Crystal; Space group; Case; Method; Remark; Result; experiment
two-layer pseudowollastonite (calcium metasilicate); -; -; r2SCAN, of the electrons alone, at long wavelengths; -; "birefringence 0.040; index of refraction 1.648"; "refractive index 1.611 (pseudowollastonite, at 589 nm); CaSiO3 (wollastonite, P-1): size of the birefringence 0.014 (at 589 nm, gamma minus alpha)"
MnPt3Se7; P-3, No. 147; -; HSE06 hybrid DFT; -; calculated minimum direct band gap 0.91 eV; -
In9Ga4BiP12; R3, No. 146; -; r2SCAN meta-GGA; -; incompressibility 69 GPa; -
BeGaSiN3; C222, No. 21; -; r2SCAN meta-GGA; -; net spin moment 0.00 μB/atom; -
Sr8PtBi5; I-4, No. 82; -; r2SCAN+rVV10; -; calculated Eg 0.00 eV; -
Cs4Li2MgHfAs4; I-42m, No. 121; -; optB86b-vdW; -; "mass per unit volume 4.90 g/cm³; energy above the lowest-energy combination of other phases -38 meV per atom"; -
Pd2Mo5N3; P3m1; no spin; r2SCAN meta-GGA; -; "mass per unit volume 10.00 g/cm³; cohesive energy Ec 5.39 eV/atom; density of states at the Fermi level 0.605 per eV per atom"; -
BaSrCuSF3; P4/nmm, No. 129; -; r2SCAN meta-GGA; -; net spin moment 0.00 μB/atom; -
HgCd2TeSe2; Cmc21; -; r2SCAN+rVV10; -; incompressibility 50 GPa; -
orthorhombic cesium lead tribromide(010) slab; Pnma, No. 62; -; r2SCAN+rVV10; -; specific surface energy 0.23 J/m^2; -
HfMo7; C2/m, No. 12; -; r2SCAN meta-GGA; -; "modulus of rigidity (G) 109 GPa; Young's modulus E 286 GPa"; -
Ba3MgIr2; Cmcm, No. 63; -; r2SCAN+rVV10; -; formation energy -0.08 eV/atom; -
Al6As4S3; Cmc21; (110) surface; r2SCAN+rVV10; -; specific surface energy 0.75 J/m^2; -
SrPt3Al2; P6/mmm, No. 191; -; r2SCAN meta-GGA; -; "mass per unit volume 11.03 g/cm³; energy above the lowest-energy combination of other phases -37 meV per atom; cohesive energy Ec 5.44 eV/atom; density of states at the Fermi level 0.22 per eV per atom"; -
W2Fe2GaSb; I-42d, No. 122; -; r2SCAN+rVV10; -; "modulus of rigidity (G) 103 GPa; Young's modulus E 267 GPa"; -
ZnBe2SeS2; Cmc21; (100) surface; r2SCAN+rVV10; -; specific surface energy 0.63 J/m^2; -
PrTh5H3Se10; P21/m, No. 11; -; HSE06 hybrid DFT; 4f levels left out; calculated minimum direct band gap 1.60 eV; -
KGe5P7; P2/m; -; an optimally tuned hybrid (PBE-based, with a spin-orbit correction); -; calculated direct–fundamental bandgap difference (optimally tuned hybrid functional) 0.12 eV; -
C15 lanthanum dialuminide(100) slab; -; -; r2SCAN meta-GGA; -; specific surface energy 1.24 J/m^2; -
KB4CN3(001) slab; Cmcm, No. 63; -; r2SCAN meta-GGA; -; E_vac − E_VBM 1.18 eV; -
Th5Sn2As4N4; R-3m, No. 166; -; r2SCAN+rVV10; -; "modulus of rigidity (G) 55 GPa; Young's modulus E 137 GPa"; -
Sc6V24C25; C2/m, No. 12; -; r2SCAN meta-GGA; -; "energy above the lowest-energy combination of other phases 23 meV per atom; cohesive energy Ec 6.58 eV/atom; density of states at the Fermi level 0.37 per eV per atom"; -
InGaAl2Sb4; I-42m; -; HSE06+D3; -; net spin moment 0.00 μB/atom; -
Cs2MgSiTe4; P2/c, No. 13; -; r2SCAN+rVV10; -; net spin moment 0.00 μB/atom; -
LiNi12IrO14; R-3, No. 148; -; r2SCAN+U; -; incompressibility 204 GPa; -
MgZn3BeSe5; P3m1; -; r2SCAN meta-GGA; -; "mass per unit volume 4.77 g/cm³; energy above the lowest-energy combination of other phases 76 meV per atom; cohesive energy Ec 3.17 eV/atom"; -
Ba3PtZrS6; C2/c; -; r2SCAN meta-GGA; -; "modulus of rigidity (G) 24 GPa; Young's modulus E 62 GPa"; -
NaAg3Ru4O12; R-3m, No. 166; -; r2SCAN meta-GGA; -; net spin moment 0.00 μB/atom; -
Li6TeS2(10-11) slab; P-31m, No. 162; -; DD-RSH-CAM, as a correction to r2SCAN; -; "DD-RSH-CAM electron affinity 1.57 eV; IP (DD-RSH-CAM, most stable surface) 5.92 eV"; -
Pt3Ge; I4/mcm; -; r2SCAN meta-GGA; -; cell volume per atom 15.3 Å3/atom; -
Ba3Cu2ScInO5Te2(041) slab; Cmcm, No. 63; -; r2SCAN meta-GGA; may be polar; specific surface energy 0.76 J/m^2; -
NbNi6Al(10-11) slab; P63/mmc, No. 194; NSP calculation; r2SCAN meta-GGA; -; specific surface energy 2.45 J/m^2; -